With GGA-PBE, we obtain for RuNiAl$_{2}$ in #4 a formation energy of -0.53 eV/atom.
Calculations on CaScBiTe$_{2}$Se$_{2}$ in #10 with optB88-vdW yield a formation energy of -1.16 eV/atom.
With MACE-MPA-0+D3(BJ) (machine-learned potential), we obtain for KScTi$_{2}$O$_{6}$ in #123 a formation energy of -3.01 eV/atom.
With PET-MAD-S 1.6 (machine-learned potential), we obtain for ZrSi$_{5}$Ge$_{6}$ in #156 a formation energy of 0.09 eV/atom.
With PET-OMat-S (machine-learned potential), we obtain for IrPtCu in P3m1 a formation energy of 0.03 eV/atom.
Calculations on Hf$_{2}$Zr$_{2}$TiN$_{5}$ in #166 with MACE-MPA-0 (machine-learned potential) yield a formation energy of -1.77 eV/atom.
Calculations on In$_{3}$NPAs in #156 with DFT-LDA yield a formation energy of -0.07 eV/atom.
Calculations on ThCN in #12 with r²SCAN yield a formation energy of -1.18 eV/atom.